Compound & Symmetry & Theory & K_0 [GPa] \\
\hline
Sc₃Ti₅N₈ & R3̄m, rhombohedral & r²SCAN & 264 \\
La₃In₅O₁₂ & Ia3̄d, cubic & r²SCAN & 131 \\
In₂AlN₃ & Cc, monoclinic & r²SCAN+rVV10 & 164 \\
Zr5Ti7O24 & Pc & r²SCAN & 177 \\